Q: What does mBEEF give for sodium magnesium carbide (NaMg7C12) in C2/m, No. 12 (two dopants in close proximity) (remark: doubtful: it includes the strain energy of another functional's geometry)?
A: The defect–defect interaction energy (negative if attractive) is -0.186 eV.

Q: What does DFT (LDA) give for C substituting for N in Ca3MgN in Pm-3m (1 in 7)?
A: The electronic DOS in a window of about ±0.4 eV centered on the Fermi energy is 0.713 states/eV per atom.

Q: What does DFT (r2SCAN) give for a neutral Zn vacancy (VZn) in ordered Mg0.5Zn0.5O in P3m1, No. 156 (36-atom simulation cell)?
A: The average displacement of first-nearest-neighbor atoms away from the defect site is 0.236 angstrom and the maximum displacement of a host atom from its unrelaxed position is 0.388 angstrom.

Task: estimate the DFT (PBEsol) result for rock-salt ThN in Fm-3m.
Answer: electronic DOS in a window of about ±0.2 eV centered on the Fermi energy 0.476 states/eV per atom and avg. Fermi velocity v_F 7.209 10⁵ m/s

Q: What does DFT (PBEsol) give for ZrCo5NiSi6 in Cmm2?
A: The cell volume per atom is 12 A^3/atom.

Task: estimate the PET-OMAD-S (machine-learned potential) result for ordered InAs0.375Sb0.625 in P-1, No. 2.
Answer: Voigt–Reuss–Hill shear modulus 19.29 GPa, Hill Young's modulus E_H 51.83 GPa and ν_H 0.344

Q: What does hybrid DFT (HSE06) give for the (100) surface of TiBi2 in Fddd (7.2 Å film)?
A: The computed band gap E_g is 0.0 eV.

Task: estimate the DFT (r2SCAN) result for lanthanum rhodium germanide (LaRhGe2) in Cmcm, No. 63.
Answer: electronic DOS in a window of about ±0.4 eV centered on the Fermi energy 0.489 states/eV per atom

Q: What does DFT (PBEsol) give for MoRu6Co3 in P3m1?
A: The electronic DOS in a window of about ±0.4 eV centered on the Fermi energy is 1.032 states/eV per atom, the near-E_F spin polarization is -8.21 % and the maximum atom-resolved spin moment is 1.430 μ_B.

Q: What does hybrid DFT (HSE06) give for a neutral N vacancy (site 1 of 2) in Sc10Ge4N3 in I4/mmm (34-atom cell, from the pure elements) (remark: doubtful: it includes the strain energy of another functional's geometry)?
A: The formation energy E_f is 4.6 eV.

Task: estimate the TM result for the Pu-Zn compound PuZn2 in Fd-3m, No. 227.
Answer: net magnetic moment μ 1.8 μB per atom

Task: estimate the OFR2 result for a neutral W vacancy (VW) (next to 1 Nb and 7 Ta) in Ta-Nb-W compound Ta5NbW6 in Immm, No. 71 (24-atom simulation cell).
Answer: electronic DOS in a window of about ±0.4 eV centered on the Fermi energy 0.880 states/eV per atom

Task: estimate the rev-vdW-DF2 result for neutral Al on the Ga site (AlGa) (site 2 of 4) in Ga4Al2As5Sb in P1, No. 1 (24-atom simulation cell).
Answer: computed widest band gap in the vicinity of the Fermi level 0.504 eV and computed electronic gap between occupied and empty levels 0.504 eV

Q: What does DFT (PBEsol) give for the Cr-Pd-Ag compound CrPdAg2 in P4/mmm, No. 123?
A: The polycrystalline transverse sound velocity is 2.293 km s⁻¹ and the Debye temperature derived from elastic moduli is 306.5 K.

Q: What does WC give for NiAs-type SnCu?
A: The electronic DOS in a window of about ±0.4 eV centered on the Fermi energy is 0.321 states/eV per atom.

Task: estimate the hybrid DFT (HSE06) result for Pt2Ni3 in I4/mmm (remark: doubtful: the cells may be in different spin or electronic states, so their differences needn't come from the stated change).
Answer: electronic DOS in a window of about ±0.4 eV centered on the Fermi energy 0.367 states/eV per atom, near-E_F spin polarization -32.83 % and maximum atom-resolved spin moment 1.219 μ_B